| formula | symmetry | system | method | remark | result |
|---|---|---|---|---|---|
| non-crystalline InGaZnO4 formed by cooling at 3 kelvin per picosecond | - | O atom (bonded to 2 In, 1 Ga and 1 Zn; 3.16 Å from the defect) at an O vacancy holding two H (charge +2; as one H on metal and a hydroxyl; the missing O was bonded to 2 In and 1 Ga; nearest metals Ga at 1.9 Å, In at 2.0 Å, In at 2.3 Å, Ga at 3.3 Å and Zn at 3.6 Å) | r²SCAN | not checked against measurements; a learned potential made the glass; without the cell's charged background, about 0.2 eV higher per unit of positive charge; with the core hole its sign may differ | O 1s binding energy shift without final-state effects, relative to the O average in the defect-free film 0.02 eV; initial-state O 1s core-level binding energy shift relative to the same atom in the defect-free structure 0.05 eV |
| amorphous InGaZnO_x (In/Ga/Zn molar ratio 4/1/1) | - | O atom (bonded to 1 In and 2 Zn; 2.97 Å from the defect) at interstitial H (charge +1; as a hydroxyl; nearest metals In at 2.7 Å, Ga at 2.7 Å, In at 2.7 Å, In at 2.8 Å and In at 2.9 Å) | HSE06 on r2SCAN geometries | such values missed their lab check; a learned potential made the glass; the sign means little, as η is near 1 | C_Q(¹⁷O) -4.24 MHz |
| hydroxylated α-quartz SiO2(0001) (9.7 geminal silanols/nm²) | - | ordered monolayer of the aminosilane C15H35NSi (O-H* + R-SiMe2(NMe2) → O-SiMe2R* + HNMe2, R = undecyl), coverage 1.95 molecules nm⁻², 2 per surface cell | BEEF-vdW on rev-vdW-DF2 geometries | this kind of calculation missed its lab check; such changes were mostly too negative | work function shift relative to the uncoated surface, from the vacuum potential step in the absence of band bending -0.88 eV |
| organosilicate glass (SiCOH) with two methyl groups to three Si (modelled as Si27C18O45H54) | - | reaction Si-CH3 + H2O → Si-OH + CH4 of one molecule with one Si-CH3 bond, at one 1.83 Å bond picked for a low transition state, with the attacked Si bonded to 3 O and 1 C, and the leaving C to 3 H and 1 Si at angles of 111°, 111° and 111° to the bond | PBE0-D3(BJ) on r2SCAN+rVV10 geometries | the same calculation in r2SCAN+rVV10 missed its lab check on reaction energies; the glass is a bond-switching model | reaction energy (relative to the gas-phase molecule and pristine glass, by-product in the gas phase, negative if exothermic) -1.04 eV |
| single Ru adatom on Si-substituted Mo(110) (Si in 1/4 of the top layer) | - | - | RPBE | the same calculation in r2SCAN+rVV10 missed its lab check on metal adatoms; the added element's arrangement is assumed | energy change on adsorbing an isolated atom on the surface (negative if bound) -5.487 eV |
| reaction Ru(acac)2(CO)2* → Ru(acac)(CO)2* + acac* on Ru(0001) precovered with 5.7 NH per nm² | - | 1.59 nm² cell, acac: acetylacetonate | RPBE//rev-vdW-DF2 | DFT didn't follow the whole path; the clean surface's value is doubtful | ΔETS relative to the clean surface (gas-phase reference for both) 0.58 eV |
| Si(100)-(2×1), with one H on each dimer atom | - | reaction RuCp2 → Ru(C5H5)* + C5H5* (with further changes of bonds, opening one of the surface's Si-Si bonds; RuCp2 = bis(cyclopentadienyl)ruthenium), 1.18 nm² cell, gas at 10 Pa | transition-state theory on rev-vdW-DF2//r2SCAN+rVV10 | this method missed its lab check on sticking probabilities; a higher saddle may lie on the way; other bonds change too; the saddle covers only part of the step; with estimated vibrations | log10 of the first-order rate constant for reaction of the adsorbed species, in s⁻¹, at 250 °C -10.1 |
| β-N4Si3 | - | Si-site Nb, charge state +1 | HSE06 (partly with r2SCAN force constants) + T-matrix | not checked against measurements; the defect's scattering is probably a little low; a weak resonance can come from the cell's size; this method makes the pure crystal's conductivity far too high | phonon-scattering resonance frequency f_res 4.5 THz |
| 1,3-butadiene adsorbed on hydroxylated α-Al2O3(0001), with 15.3 bridging OH per nm² | - | molecular adsorbate, areal density 0.73 nm⁻² | r2SCAN+rVV10 | - | shortest nonbonded C···H distance between adsorbate C and surface H 2.37 Å |
| gaseous MoOS | - | name: oxosulfidomolybdenum | CCSD(T)//ωB97X-D3(BJ) | not checked against measurements; spin-contaminated | vertical ionization potential 8.35 eV; adiabatic IP 8.20 eV |
| Si2Ti | Fddd | suspended (001)-oriented film, 0.64 nm in thickness,, axes a, b, c in increasing length, film of 3 atomic layers with an ordered F adsorbate layer of 5.1 atoms per nm² on top, conduction along [1-10] at 300 K | RPBE on rescaled r2SCAN geometries | not checked against measurements; functionals differ widely on its moments | conductance per unit width in the ballistic limit (Fermi energy shifted by -0.2 eV) 3.04 G₀/nm; conductance per unit width in the ballistic limit (Fermi energy shifted by -0.1 eV) 3.15 G₀/nm; conductance per unit width in the ballistic limit (Fermi energy shifted by +0.1 eV) 4.23 G₀/nm; conductance per unit width in the ballistic limit (Fermi energy shifted by +0.2 eV) 4.70 G₀/nm |
| unsupported (101) nanosheet comprising 8 cationic layers of orthorhombic Pca21-HfO2 | - | polar axis c, in-plane lattice relaxed, with areas as cut, with 1 × (OH⁻ added on the positive face and H⁺ added on the negative face) per 36 Å² cell | one-shot HSE06 on r2SCAN+rVV10 orbitals and geometries | not checked against measurements; rough, as the bare film leaves this phase | energy of reaction of the pristine film with H2O, per charge pair formed on its faces (negative if exothermic) 0.397 eV |
| Si2CN4 | Aea2 | B on N's site, on the 8b site with 1 C neighbours at a mean 1.21 Å | HSE | - | ZPL energy for hole capture by the 0 charge state 3.06 eV; lattice relaxation energy for hole capture by the 0 charge state 2.49 eV; mean energy of the phonons coupled to hole capture by a centre of charge 0 60 meV; lower limit on the Huang–Rhys factor for hole capture by a center of charge 0 41.4; classical hole capture barrier from the configuration coordinate diagram (initial charge 0) 0.03 eV |
| dissociation of Ru(cyclo[CCHCHCHCH])* into Ru* and cyclo[CCHCHCHCH]* on the Al-terminated RuAl(100) surface | - | - | RPBE//rev-vdW-DF2 | this method puts whole depositions too far uphill | reaction energy relative to isolated adsorbed species, without coadsorbate interactions 0.74 eV |
| gas-phase SiH3⁺ formation via e⁻ + BH2(SiH3) → BH2 + SiH3⁺ + 2e⁻ | - | - | r2SCAN-D4//ωB97X-D3(BJ) | not checked against measurements | thermochemical threshold at 0 K 11.74 eV |
| gas-phase dissociative ionization e⁻ + IrCp(py) → Ir(py)⁺ + Cp + 2 e⁻ | - | py: pyridine | B2GP-PLYP-D3(BJ)//ωB97X-D3(BJ) | not checked against measurements | thermochemical threshold at 0 K 11.99 eV |
| gaseous EtSH | - | name: ethanethiol | ωB97M-V//ωB97X-D3(BJ) | the ion is at best metastable | S 3p character of the added electron's orbital in the dissociated anion 97 %; RMS radius of the excess-electron orbital in the fragmented anion 1.5 Å |
| monoclinic ZrO2 | P21/c | Os on Zr's site, net spin 2 μB at charge +2 and 3 μB at charge +1 | HSE | a lower electronic state was found; such values missed their lab check | PL band width W(0 K) for electron capture by the +2 state 0.57 eV |
| amorphous In-Ga-Zn oxide (In:Ga:Zn = 4:2:3) | - | O atom (neighbours Zn at 1.99 Å (which has 4 O), In at 2.07 Å (4 O), In at 2.10 Å (6 O), Zn at 2.47 Å (4 O); 2.62 Å from the defect) at interstitial H (charge -1; as H on metal; nearest metals Zn at 1.7 Å, In at 2.0 Å, Zn at 2.4 Å, Ga at 3.2 Å and In at 3.2 Å) | HSE06 on r2SCAN geometries | such values missed their lab check; a learned potential made the glass; usually not the lowest form at this charge | C_Q(¹⁷O) 5.28 MHz; asymmetry ηQ of the quadrupole coupling tensor 0.21 |
| free pair of neutral magnesium and bismuth atoms | - | lowest electronic state found, classical scattering, repulsive part of the potential, vs. center-of-mass energy | scalar-relativistic CCSD(T) | not checked against measurements | σMT(E = 100 eV) 4.17 Å²; σMT(E = 300 eV) 2.53 Å²; σMT(E = 1000 eV) 1.30 Å²; σMT(E = 3000 eV) 0.645 Å² |
| the gas-phase dissociation B(PH3) → B + PH3 | - | - | CCSD(T)//ωB97X-D3(BJ) | not checked against measurements; a ground state's spin is unsure | bond dissociation energy (BDE) at 0 K 0.38 eV |
| gaseous Sn(OMe)3 | - | name: trimethoxotin | binary-encounter-Bethe (BEB) theory on Hartree-Fock orbitals with an ωB97M-V threshold | not checked against measurements | k_ion (Maxwellian electrons, kBT = 2 eV) 3e-16 m³/s; k_ion (Maxwellian electrons, kBT = 3 eV) 2.5e-15 m³/s; k_ion (Maxwellian electrons, kBT = 5 eV) 1.7e-14 m³/s; k_ion (Maxwellian electrons, kBT = 10 eV) 9.8e-14 m³/s |